First-principles data

At the r²SCAN level, Sr₂Rh₃AuSn₄ (P-4m2) shows an imaginary part of the interband dielectric function at 0.5 eV of 93, an imaginary part of the interband dielectric function at 0.75 eV of 51, an imaginary part of the interband dielectric function at 1 eV of 28, an imaginary part of the interband dielectric function at 1.25 eV of 20, an imaginary part of the interband dielectric function at 1.5 eV of 13 and an imaginary part of the interband dielectric function at 2 eV of 11.
At the r²SCAN level, NiRhAl2 (Pmma) shows an ε1 at 633 nm of -4.4 and an imaginary relative permittivity (2nk) at 633 nm of 11.
According to r²SCAN+rVV10, PbIn₂ThBr₈ (P2/m) has a Th-site Vzz of -18.0 ×10²¹ V/m², an asymmetry parameter η of the Th EFG tensor of 0.85, a magnitude of the Th quadrupole coupling constant of 1352 MHz and a max. NQR freq. (Th) of 367 MHz.
According to r²SCAN+rVV10, Na₃Sc₂UTe₆ (C2/m) has a mean Bader atomic volume of sodium of 10.0 Å3, a mean Bader atomic volume of scandium of 12.1 Å3, a mean Bader atomic volume of uranium of 23.7 Å3 and a mean Bader atomic volume of tellurium of 46.9 Å3.
According to r²SCAN+U, SrNiP₂O₇ (P2₁/c) has an electron DOS mass mde of 14 m_0, an effective density of states in the conduction band at room temperature of 1.3e+21 cm^-3, a spacing of the two lowest conduction bands in the spin channel of the CBM of 0.00 eV, a hole density-of-states effective mass of 19 m_0, an effective density of states in the valence band at room temperature of 2.1e+21 cm^-3 and a separation of the two highest valence bands in the VBM spin channel of 0.00 eV.
According to r²SCAN, the 237Np Mössbauer spectrum of CaMgNp2O8 (Cmmm) has an isomer shift (IS) at the Np site relative to NpAl₂ of -56 mm/s.
According to r²SCAN, Y3TaRu4 (P4/mmm) (remark: metallic, and in good metals electrons carry most of the heat) has a ratio of bulk modulus to shear modulus of 2.24, a longitudinal sound velocity vL of 4.97 km s⁻¹, a transverse sound velocity of 2.63 km s⁻¹, a mean sound speed of 2.94 km s⁻¹, a Debye characteristic temperature of 331 K and a minimum lattice thermal conductivity κ_min of 0.81 W/mK.
At the r²SCAN level, Sc₂AgS (Cmcm) shows a Fermi-level DOS projected onto Sc 3d orbitals (per eV per Sc atom) of 0.76, a Fermi-level DOS projected onto Ag 4d orbitals (per eV per Ag atom) of 0.052 and a Fermi-level DOS projected onto S 3p orbitals (per eV per S atom) of 0.045.
According to r²SCAN+U, manganese gallate (I-4) has a 3d orbital population per Mn atom (occupied states) of 5.2, a manganese 3d band centre (filled states only, valence band top at zero) of -2.16 eV, a 4s orbital population per Ga atom (occupied states) of 0.5, a gallium 4s band centre (filled states only, valence band top at zero) of -6.33 eV, a 4p orbital population per Ga atom (occupied states) of 0.8 and a gallium 4p band centre (filled states only, valence band top at zero) of -4.10 eV.
According to r²SCAN, HfCu₈Au₃ (R3m) has a N(EF) with SOC of 0.35 per eV per atom.
According to HSE, Ca₃BiN (P6₃/mmc) has a calculated direct gap Eg^dir of 0.93 eV, a calculated band-gap energy (incl. SOC) of 0.62 eV and a calculated minimum vertical band gap in the presence of SOC of 0.62 eV.
At the r²SCAN+U level, YNMO (C2/m) shows a mean Bader atomic volume of yttrium of 12.4 Å3, a mean Bader atomic volume of nickel of 8.1 Å3, a mean Bader atomic volume of manganese of 6.5 Å3 and a mean Bader atomic volume of oxygen of 11.6 Å3.
According to r²SCAN, CaYPd4In2 (P-6m2) has an absorption cross section per unit volume of a small sphere in water from 400 to 700 nm of 30 μm²/μm³ and an absorption cross section per unit volume of a small sphere in water from 700 to 1350 nm of 5.0 μm²/μm³.
According to r²SCAN + spin-orbit coupling, MgCoIO₆ (P312) has a valence-band spin splitting of 9 meV and a spin-splitting energy ΔE (CB) of 14 meV.
According to r²SCAN, Cr₃GeC (Cmcm) has an elastic stiffness constant C11 of 300 GPa, an elastic stiffness constant C12 of 66.8 GPa, an elastic stiffness constant C13 of 45.4 GPa, an elastic stiffness constant C22 of 212 GPa, an elastic stiffness constant C23 of 128 GPa and an elastic stiffness constant C33 of 267 GPa.
According to r²SCAN, Y2NiPtC (P4/mmm) has a rigidity modulus of 58.5 GPa, a modulus of elasticity of 152 GPa, a Poisson's ratio σ of 0.30, a crystal density of 8.34 g/cm3, a hydrostatic bulk modulus of 127 GPa and a universal elastic anisotropy index of 1.1.
At the r²SCAN+U level, zinc chromite (P1) shows a mean Bader atomic volume of zinc of 10.2 Å3, a mean Bader atomic volume of chromium of 7.8 Å3 and a mean Bader atomic volume of oxygen of 11.7 Å3.
At the r²SCAN level, Mg₆PtZn₅ (P2/m) shows a L* value of 94, an a* value of -1, a b* coordinate in CIELAB colour space of 4 and a C* (CIELAB color) of 4.
According to r²SCAN, ZrAsTe (Immm) has a mean Bader atomic volume of zirconium of 14.4 Å3, a mean Bader atomic volume of arsenic of 25.5 Å3 and a mean Bader atomic volume of tellurium of 32.4 Å3.
At the r²SCAN+rVV10 level, PaHSeI (R3m) shows a net magnetization of 0.12 T and a spin polarisation P(EF) of 100 %.
According to r²SCAN, NdRuSi₂ (P2₁/m) has a shortest Ru–Si bond length of 2.36 angstrom and a shortest Nd–Si bond length of 2.99 angstrom.
According to r²SCAN, LiNb3Rh4Bi4 (I-42m) has a ΔEf of -0.40 eV per atom.
According to HSE, Rb₃Ce₂NdSe₆ (C2/m) (remark: 4f levels left out) has a calculated direct gap Eg^dir of 3.17 eV.
According to r²SCAN, Y₆Ir₅Cu (Immm) has a mean Bader atomic volume of yttrium of 14.1 Å3, a mean Bader atomic volume of iridium of 27.2 Å3 and a mean Bader atomic volume of copper of 19.9 Å3.